Simulation summary

a-HfO2 on monolayer WS2, O atom (bonded to 2 Hf at 1.94 to 1.99 Å with an angle of 107°; 2.5 Å from the defect's centre; 1.1 Å into the amorphous HfO2 from the interface) at an O vacancy (charge 0; 3.2 Å into the amorphous HfO2 from the interface) in a stack
functional: HSE06 ΔSCF on HSE06+D3(BJ) geometries
remark: atoms' shifts narrowly missed their lab check; one small model of the interface
core-level O 1s binding-energy shift (relative to the same atom without the defect): -0.01 eV

unfunctionalized (0001) face of hexagonal La2O3, O atom (bonded to H and C, and to 2 La of the surface) of intact adsorbed HCOOH, coverage 0.83 per nm²
functional: r²SCAN ΔSCF on r²SCAN+rVV10 geometries
remark: not checked against measurements; at best metastable, as a reacted form is lower; a bond of the surface opens; a little less sure, as it converged slowly
core-level O 1s binding-energy shift (relative to O bonded to H and C in gaseous HCOOH): -3.76 eV
final-state (screening) part of the O 1s shift (relative to O bonded to H and C in gaseous HCOOH): -2.33 eV

non-crystalline HfO2 layer over a non-crystalline InGa3Zn2O8 underlayer, O atom (bonded to 1 H at 0.96 Å, 1 Ga at 1.86 Å and 1 Zn at 2.02 Å; bonded to the added H; 0.4 Å into the amorphous InGa3Zn2O8 from the interface) at Si on Ga's site with added H (charge +2; 1.8 Å into the amorphous InGa3Zn2O8 from the interface) in a stack
functional: PBEsol ΔSCF on HSE06 geometries
remark: atoms' shifts narrowly missed their lab check; one small model of the interface; includes a wider rearrangement of the stack
core-level O 1s binding-energy shift (relative to the mean line inside the amorphous InGa3Zn2O8 without the defect): 1.67 eV
initial-state part of the O 1s shift (relative to the mean line inside the amorphous InGa3Zn2O8 without the defect): 0.90 eV
final-state (screening) part of the O 1s shift (relative to the mean line inside the amorphous InGa3Zn2O8 without the defect): 0.77 eV

non-crystalline SiO2 layer over a non-crystalline InGaZnO4 underlayer, O atom (bonded to 1 O at 1.43 Å and 1 Si at 1.65 Å with an angle of 107°; bonded to the added O; 1.2 Å into the amorphous SiO2 from the interface) at interstitial O (charge 0; 1.6 Å into the amorphous SiO2 from the interface) in a stack
functional: r²SCAN ΔSCF on HSE06 geometries
remark: atoms' shifts narrowly missed their lab check; one small model of the interface; a final state kept from drawing electrons into an empty level; includes this model's interface dipole
core-level O 1s binding-energy shift (relative to the mean line inside the amorphous InGaZnO4 without the defect): 3.05 eV

amorphous In-Ga-Zn oxide (In:Ga:Zn = 1:3:6), O atom (neighbours Ga at 1.85 Å (which has 4 O), Zn at 2.01 Å (3 O), Zn at 2.07 Å (5 O), Ga at 2.13 Å (5 O); 2.76 Å from the defect) at an O vacancy (charge 0; the missing O was bonded to 1 Ga and 3 Zn; nearest metals Zn at 1.7 Å, Zn at 1.7 Å, Zn at 1.9 Å, Ga at 2.1 Å and Ga at 3.3 Å)
functional: r²SCAN ΔSCF
remark: not checked against measurements; a learned potential made the glass
core-level O 1s binding-energy shift (relative to its element's mean in the defect-free film): 0.05 eV

orthorhombic Hf0.5Zr0.5O2(100) slab supported on non-crystalline SiO2, O atom (bonded to 2 Hf at 2.06 to 2.59 Å and 2 Zr at 2.07 to 2.15 Å; 2.8 Å from the defect's centre; 2.9 Å into the orthorhombic Hf0.5Zr0.5O2 from the interface) at an O vacancy (charge +1; spin moment 1 μB; 4.5 Å into the orthorhombic Hf0.5Zr0.5O2 from the interface) in a stack
functional: HSE06 ΔSCF
remark: atoms' shifts narrowly missed their lab check; one small model of the interface; the alloy is an ordered stand-in; the mean of any spin-split line
core-level O 1s binding-energy shift (relative to the mean line inside the orthorhombic Hf0.5Zr0.5O2 without the defect): 0.34 eV

In-Ga-Zn oxide (amorphous, 10:1:1 metal atomic ratio), O atom (of a hydroxyl; neighbours In at 2.15 Å (which has 5 O), In at 2.16 Å (5 O), In at 2.33 Å (6 O); H at 0.968 Å; 0.97 Å from the defect) at interstitial H (charge +1; as a hydroxyl; nearest metals In at 2.7 Å, In at 2.7 Å, In at 2.9 Å, Zn at 3.1 Å and In at 3.1 Å)
functional: LAK ΔSCF on r²SCAN geometries
remark: a learned potential made the glass; without the cell's charged background, about 0.2 eV higher per unit of positive charge
core-level O 1s binding-energy shift (relative to its element's mean in the defect-free film): 2.12 eV

monoclinic HfO2(001) after amination, with bridge-bonded NH2 at 3.8 nm⁻² and bridge-bonded OH at 3.8 nm⁻², O atom (bonded to H and C, and to Hf of the surface; accepting an H bond from N, donating an H bond to O) of intact adsorbed EtOH, coverage 0.95 per nm²
functional: HSE06 ΔSCF on r²SCAN+rVV10 geometries
remark: not checked against measurements; the surface is metastable, as it has a lower form
core-level O 1s binding-energy shift (relative to O bonded to H and C in gaseous EtOH): -0.81 eV

amorphous SiO2 with a monoclinic HfO2(001) overlayer, O atom (bonded to 3 Si at 1.73 to 1.89 Å; 5.3 Å from the defect's centre; 2.9 Å into the amorphous SiO2 from the interface) at an O vacancy (charge +2; 3.4 Å into the amorphous SiO2 from the interface) in a stack
functional: PBEsol ΔSCF on HSE06 geometries
remark: atoms' shifts narrowly missed their lab check; one small model of the interface; atoms move off their sites
core-level O 1s binding-energy shift (relative to the same atom without the defect): 2.73 eV
initial-state part of the O 1s shift (relative to the same atom without the defect): 3.17 eV
final-state (screening) part of the O 1s shift (relative to the same atom without the defect): -0.44 eV

(001) silicon with a nitrided SiO2 dielectric, O atom (bonded to 2 Si at 1.63 to 1.65 Å with an angle of 168°; 2.9 Å from the defect's centre; 1.3 Å into the amorphous SiO2 from the interface) at a regular Si-Si bond with added N (charge 0; spin moment 1 μB; 1.2 Å into the Si from the interface) in a stack
functional: PBEsol ΔSCF on HSE06 geometries
remark: atoms' shifts narrowly missed their lab check; one small model of the interface; the mean of any spin-split line
core-level O 1s binding-energy shift (relative to the same atom without the defect): -0.25 eV

In-Ga-Zn oxide (amorphous, 1:4:1 metal atomic ratio), O atom (neighbours Ga at 1.92 Å (which has 5 O), Ga at 1.95 Å (3 O), Zn at 2.04 Å (4 O), Ga at 2.14 Å (6 O); 2.47 Å from the defect) at an O vacancy holding two H (charge 0; as two H on metals; the missing O was bonded to 1 In, 1 Ga and 1 Zn; nearest metals Ga at 1.7 Å, Zn at 2.1 Å, In at 2.3 Å, Ga at 3.3 Å and Ga at 3.7 Å)
functional: HSE06 ΔSCF on r²SCAN geometries
remark: not checked against measurements; a learned potential made the glass
core-level O 1s binding-energy shift (relative to its element's mean in the defect-free film): 0.50 eV

nitrided SiO2 on the (11-20) face of 4H-SiC, O atom (bonded to 1 C at 1.41 Å and 1 Si at 1.64 Å with an angle of 133°; bonded to the added C; 0.3 Å into the amorphous SiO2 from the interface) at C on Si's site (charge 0; 0.9 Å into the 4H-SiC from the interface) in a stack
functional: PBEsol ΔSCF on HSE06 geometries
remark: atoms' shifts narrowly missed their lab check; one small model of the interface
core-level O 1s binding-energy shift (relative to the mean line inside the amorphous SiO2 without the defect): -0.34 eV
initial-state part of the O 1s shift (relative to the mean line inside the amorphous SiO2 without the defect): 0.40 eV
final-state (screening) part of the O 1s shift (relative to the mean line inside the amorphous SiO2 without the defect): -0.74 eV

adsorbate-free Cu (111) facet, O atom (bonded to C and Ti, and to Cu of the surface; one of 3 alike) of intact adsorbed Ti(OiPr)4, coverage 0.67 per nm²
functional: PBEsol ΔSCF on r²SCAN+rVV10 geometries
remark: not checked against measurements
core-level O 1s binding-energy shift (relative to O bonded to C and Ti in gaseous Ti(OiPr)4, after adding the adsorbate-free surface's work function): 0.18 eV

amorphous HfO2 on amorphous InGaZnO4, added O atom (bonded to 3 Hf at 2.03 to 2.28 Å; 5.7 Å into the amorphous HfO2 from the interface) at interstitial O (charge -2; 5.8 Å into the amorphous HfO2 from the interface) in a stack
functional: HSE06 ΔSCF
remark: atoms' shifts narrowly missed their lab check; one small model of the interface; includes a wider rearrangement of the stack; atoms move off their sites
core-level O 1s binding-energy shift (relative to the mean line inside the amorphous HfO2 without the defect): -0.50 eV

ZrO2 on Si(001) with an interfacial SiO2 layer, O atom (bonded to 2 Si at 1.61 to 1.64 Å with an angle of 140°; 3.5 Å from the defect's centre; 0.8 Å into the amorphous SiO2 from the Si/SiO2 interface at the channel's lower face) at a Si dangling bond (backed by three Si) (charge 0; spin moment 1 μB; 0.7 Å into the Si from the Si/SiO2 interface at the channel's lower face) in a stack
functional: r²SCAN ΔSCF on HSE06 geometries
remark: atoms' shifts narrowly missed their lab check; one small model of the interface; the mean of any spin-split line
core-level O 1s binding-energy shift (relative to the same atom without the defect): -0.05 eV

amorphous In-Zn oxide (In:Zn = 1:2), O atom (neighbours Zn at 1.99 Å (which has 5 O), Zn at 2.05 Å (4 O), In at 2.06 Å (4 O), Zn at 2.07 Å (5 O); 2.98 Å from the defect) at an O vacancy holding one H (charge +1; as H on metal; the missing O was bonded to 2 In and 2 Zn; nearest metals Zn at 1.9 Å, In at 2.3 Å, Zn at 2.6 Å, In at 2.7 Å and Zn at 3.1 Å)
functional: r²SCAN ΔSCF
remark: not checked against measurements; a learned potential made the glass; without the cell's charged background, about 0.2 eV higher per unit of positive charge
core-level O 1s binding-energy shift (relative to its element's mean in the defect-free film): 0.16 eV